First-principles data

Formula; Symmetry; Case; Functional; Remark; Result; observed
PbSnSSe; R3m, #160; -; PET-OMAD-S (machine-learned potential); -; softest optical mode frequency at q = 0 (negative if unstable) 39.92 cm^-1; -
PtPd₃Ni₂Si₃; Amm2, #38; -; GGA-PBEsol; -; softest optical mode frequency at q = 0 (negative if unstable) 83.23 cm^-1; -
SnGeO₄; I4₁md, #109; (110) face, t_film = 9.4 Å; GGA-PBE; -; "avg. NN distance r_NN 1.915 angstrom; slab thickness between the outermost nuclei 9.089 angstrom; minimum distance between any two atoms 1.835 angstrom"; -
zinc-blende manganese mononitride; -; -; GGA-PBEsol; -; DOS within ~0.4 eV of E_F 0.929 states/eV per atom; -
HgZnO₂; P3m1, #156; (112̄0) face, t_film = 5.1 Å; r2SCAN+D4; -; specific surface energy 0.62 J/m²; -
WMoSi₄; Cmme, #67; -; WC; -; DOS within ~0.4 eV of E_F 0.124 states/eV per atom; -
MnP2GeSe6; C2; sheet, 1 layer; rev-vdW-DF2; -; E_vac − E_CBM 4.57 eV; -
MgZnCl₄; -; point defect Cu_Zn in a sheet, 25% Cu substitution; GGA-PBE; -; ionization energy 7.20 eV; -
Na₂TaNbO₆; R3̄, #148; (112̄0) face, t_film = 11.0 Å; GGA-PBEsol; -; ionization energy 6.53 eV; -
rutile-type silica; -; (100) face, t_film = 4.2 Å; vdW-DF-cx; doubtful: it includes the strain energy of another functional's geometry; specific surface energy 1.51 J/m²; SiO2 (amorphous): mean surface energy 0.27 J/m² (surface enthalpy)
SnGe₂SiO₈; Pm, #6; -; r²SCAN; -; volume per atom 9.6 Å³/atom; -
Ge₇Si; R3, #146; point defect As_Si, on 1 of 4 sublattice sites; GGA-PBE; doubtful: it includes the strain energy of another functional's geometry; substitutional energy -0.11 eV; -
SnSiO₄; Pc, #7; (010) face, t_film = 10.7 Å; HSE06@PBE; -; computed E_gap 4.51 eV; -
LaYSi; I4/mmm; (100) surface, 4.4 Å film; GGA-PBEsol; -; DOS within ~0.2 eV of E_F 1.409 states/eV per atom; -
Ga₂Al₃P₂As₃; Imm2, #44; -; PBE+D3(BJ); doubtful: it includes the strain energy of another functional's geometry; ΔE_f -0.42 eV atom⁻¹; -
aluminum diboride; P6/mmm, #191; -; AM05; doubtful: it includes the strain energy of another functional's geometry; ΔE_f -0.07 eV atom⁻¹; formation enthalpy -16 kcal/mol (298 K)
Pb₃SnTe₄; P4/mmm, #123; -; LDA (VWN); -; computed E_gap 0.38 eV; -
AcH2; Fm-3m; (111) surface, 13.5 Å film; LDA+SOC; -; WF 2.65 eV; -
Ti₃NiSi₄; Pmc2₁, #26; -; PET-OMat-S (machine-learned potential); -; ΔE_f -0.57 eV atom⁻¹; -
CoPd₂Ni₃; Amm2, #38; -; r²SCAN; -; total magnetic moment per atom 0.83 Bohr magnetons per atom; -
ytterbium dihydride; Pnma, #62; (110) face, t_film = 8.9 Å; r²SCAN; 4f levels left out; E_vac − E_CBM 1.59 eV; -
WMoTe4; P-6m2; In substituting for Mo, 1 in 4; HSEsol; doubtful; "cell spin magnetic moment 0.500 μ_B; maximum local spin moment 0.060 μ_B"; -
Ni2AgSn; Fm-3m; (110) surface, 4.3 Å film; PET-OMAD-S (machine-learned potential); -; specific surface energy 1.17 J/m²; -
CdI2-type magnesium iodide; P3̄m1, #164; -; r2SCAN+D3(BJ); -; "a 4.150 angstrom; c-axis lattice parameter 6.899 angstrom"; a = 4.14, c = 6.9 Å (CdI2 type)